Compound, Space group, Theory, Volume [Å³ per atom]
zincblende GaSb, "F-43m, #216", DFT (PBEsol), 28.5